With LDA, we obtain for Ni substituting for Cu in Sr2CuCrO3S (P4/nmm) (25% Ni) (remark: doubtful: the moment doesn't fit the electron count, so bands are partly filled on this k-mesh) a cell spin magnetic moment of 11.85 Bohr magnetons and a largest single-site spin moment (m_max) of 2.150 Bohr magnetons.
Calculations on magnesium on the silicon site (Mg_Si) in SiO₂ (P6₃22) (1 of 12 replaced) with PBEsol yield a cell spin magnetic moment of 2 Bohr magnetons and a largest single-site spin moment (m_max) of 0.302 Bohr magnetons.
With r2SCAN+rVV10, we obtain for tin on the indium site (Sn_In) (site 2 of 2) in ScIn₂CrO₆ (R3) (1 of 8 replaced) a cell spin magnetic moment of 12.93 Bohr magnetons and a largest single-site spin moment (m_max) of 2.586 Bohr magnetons.
Calculations on Ca substituting for Mg (site 1 of 2) in Mg3VO4 (Cmmm) (1 in 12) with LDA yield a cell spin magnetic moment of 0.004 Bohr magnetons and a largest single-site spin moment (m_max) of 2.293 Bohr magnetons.
Calculations on Bi substituting for Mg in MgCd3S2Se2 (R3m) (1 in 4) with r2SCAN yield a cell spin magnetic moment of 1 Bohr magnetons and a largest single-site spin moment (m_max) of 0.315 Bohr magnetons.
With PBEsol, we obtain for C substituting for O (next to 2 Mg and 2 Ti) in karrooite (MgTi2O5) (Cmcm) (1 in 30) a cell spin magnetic moment of 2 Bohr magnetons and a largest single-site spin moment (m_max) of 1.021 Bohr magnetons.
Calculations on lanthanum on the yttrium site (La_Y) in Y₂MnS₄ (I4₁/amd) (1 of 8 replaced) with LDA yield a cell spin magnetic moment of 20 Bohr magnetons and a largest single-site spin moment (m_max) of 4.677 Bohr magnetons.
With r2SCAN, we obtain for a neutral vacancy on the zinc sublattice (V_Zn) (next to 3 S and 1 Se) in Hg₂Zn₂S₃Se (Pm) (simulation box of 32 atoms) (remark: doubtful) a cell spin magnetic moment of 0.146 Bohr magnetons and a largest single-site spin moment (m_max) of 0.054 Bohr magnetons.